{"formula": "In1 S1", "case": "substitutional antimony impurity at the sulfur site in a sheet, x_Sb = 5.56%", "xc": "PBE", "remark": "doubtful", "electron affinity [eV]": 5.9}
{"formula": "O4 Sc1 Ta1", "sg": "No. 119", "case": "(100) surface plane, 3.9 Å thick film", "xc": "LAK", "remark": "doubtful: it includes the strain energy of another functional's geometry", "surface energy γ [J/m²]": 0.8}
{"formula": "As1 Ga1 In1 P1", "sg": "No. 156", "case": "(11-20) surface plane, 6.1 Å thick film", "xc": "PBEsol", "IP [eV]": 5.4}
{"formula": "Al1 Ga2 In1 Sb4", "sg": "No. 6", "xc": "MACE-MPA-0 (machine-learned potential)", "K_0 [GPa]": 48}
{"formula": "Mo3 Se8 W1", "sg": "No. 187", "case": "neutral selenium-site vacancy (site 1 of 4), calculated in a cell of 36 atoms", "xc": "rev-vdW-DF2", "average outward movement of the atoms coordinating the defect site [Å]": -0.086, "maximum displacement of a host atom from its unrelaxed position [Å]": 0.094}
{"formula": "alpha-MgH2", "sg": "P42/mnm", "xc": "PBE", "calculated VBM–CBM gap [eV]": 3.7}
{"formula": "MnCl2", "sg": "C2/m", "case": "O substituting for Cl, 1 in 24", "xc": "rVV10", "total spin magnetic moment of the cell [μB]": 1, "max. atomic spin moment m_s [μB]": 4.324}
{"formula": "Hf1 O4 Zr1", "sg": "No. 7", "case": "(010) surface plane, 15.1 Å thick film", "xc": "HSE06@PBE", "calculated VBM–CBM gap [eV]": 5.3}
{"formula": "Cs2 Se3", "sg": "No. 36", "case": "(100) surface plane, 16.2 Å thick film", "xc": "PBE", "surface energy γ [J/m²]": 0.1}
{"formula": "S2 Se2 Ta1 W1", "sg": "No. 156", "case": "substitutional antimony impurity at the selenium site (next to 3 Ta), x_Sb = 12.5%", "xc": "PBE+D3(BJ)", "cell parameter a [Å]": 3.248, "unit-cell parameter c [Å]": 12.70, "mean dopant-site bond length (CN = 3) [Å]": 2.947, "ΔV_atom/V_atom [%]": 0.237}
{"formula": "BaSb2", "sg": "C2/m", "case": "(010) surface, 7.7 Å film", "xc": "PBE", "electron work function [eV]": 3.3}
{"formula": "MgCu2-type YNi2", "xc": "r2SCAN", "ΔH_f [eV atom⁻¹]": -0.4}
{"formula": "HfNbAlC", "sg": "P-3m1", "xc": "PBE", "cell parameter a [Å]": 3.200, "unit-cell parameter c [Å]": 14.14}
{"formula": "Hg1 S2 Zn1", "sg": "No. 8", "xc": "PBEsol", "ΔH_f [eV atom⁻¹]": -0.6}
{"formula": "S3 Se1 W2", "sg": "No. 156", "case": "neutral sulfur-site vacancy (site 1 of 3), calculated in a cell of 24 atoms", "xc": "PBE+D3(BJ)", "average outward movement of the atoms coordinating the defect site [Å]": -0.050, "maximum displacement of a host atom from its unrelaxed position [Å]": 0.060}
{"formula": "tetragonal HfO2", "case": "(100) surface plane, 3.6 Å thick film", "xc": "PBE+rVV10L", "IP [eV]": 6.2}
{"formula": "rock-salt KCl", "sg": "Fm-3m", "case": "(001) surface, 9.4 Å film", "xc": "PBEsol", "surface energy γ [J/m²]": 0.1, "experimental value": "surface energy 0.11 J/m² ((001) face, extrapolated to 0 K, cleavage or contact angle)"}
{"formula": "Hf1 Se4 Zr1", "sg": "No. 12", "case": "freestanding sheet, 2 ML", "xc": "r2SCAN+D3(BJ)", "calculated VBM–CBM gap [eV]": 0.8}
{"formula": "Al1 As3 Ga4 P2", "sg": "No. 160", "xc": "PET-OMat-S+D3(BJ) (machine-learned potential)", "ΔH_f [eV atom⁻¹]": -0.4}
{"formula": "La1 Na1 O2", "sg": "No. 141", "xc": "HSEsol", "calculated VBM–CBM gap [eV]": 4.4}
{"formula": "Al1 In1 N2", "sg": "No. 33", "xc": "PBEsol", "average volume per atom [A^3/atom]": 13}
{"formula": "Sc3Ga2B4Al3N12", "sg": "P3", "xc": "PBEsol", "remark": "doubtful: the cell and its end members may not have kept one structure", "ΔE_mix vs. P3m1 ScGa2AlN4 and P3m1 ScB2AlN4 [meV per atom]": -19.39}
{"formula": "PtNiSi2", "sg": "Pmn21", "case": "(100) surface, 3.5 Å film", "xc": "r2SCAN", "remark": "doubtful: it includes the strain energy of another functional's geometry", "surface energy γ [J/m²]": 1.7}
{"formula": "fcc Au", "case": "(110) surface plane, 4.3 Å thick film", "xc": "r2SCAN+SOC", "electronic DOS in a window of about ±0.2 eV centered on the Fermi energy [states/eV per atom]": 0.327}